Computed values

Crystal, Theory, Result
magnesium dititanate (001) (Cmcm) covered by niobium pentoxide (100) (C2/c), r²SCAN+rVV10, work of separation 1.26 J/m²; shortest distance across 2.01 Å; interface dipole 2.30 eV
P4/mmm MnAl(201) on Im-3m W(110), r²SCAN+rVV10, work of separation 4.58 J/m²; shortest distance across 2.43 Å; contact potential -0.719 eV
titanium dioxide (110) (P42/mnm) covered by strontium germanate (10-1) (C2/c), r²SCAN+rVV10, work of separation 0.895 J/m²; shortest distance across 1.87 Å; interface dipole -1.05 eV
P-3m1 Er2O2Se(0001) on R-3c Al2O3(0001), r²SCAN+rVV10, work of separation 1.38 J/m²; shortest distance across 1.80 Å; interface dipole 1.37 eV
P4/nmm LaCuOS(001) on P63mc BeO(10-10), r²SCAN+rVV10, work of separation 0.769 J/m²; shortest distance across 2.05 Å; interface dipole 0.165 eV
magnesium fluoride (100) (P42/mnm) covered by xenon difluoride (110) (I4/mmm), r²SCAN+rVV10, work of separation 0.297 J/m²; shortest distance across 2.09 Å; interface dipole -1.38 eV
"I-42d CuGaTe2(110) on Immm CsS(101), fit 2", r²SCAN+rVV10, work of separation 0.467 J/m²; shortest distance across 2.30 Å; interface dipole 2.23 eV
nickel(110) (Fm-3m) covered by Pt3Te4(0001) (R-3m), r²SCAN+rVV10, work of separation 2.24 J/m²; shortest distance across 2.46 Å; contact potential 0.437 eV